DFT results

| compound | symmetry | functional | estimated depth of the Eu²⁺ 5d level below the conduction band minimum [eV] |
|---|---|---|---|
| SrMgSi2O6 | No. 15 | r²SCAN+U, at the ground state's structure | 0.27 |